First-principles data

* LuPd2Ag (P4/mmm), on the lattice of ScPd2Ag: TM density of states within about 0.2 eV of the Fermi energy 0.399 states/eV per atom, mean Fermi velocity ⟨vF⟩ 2.623 10⁵ m/s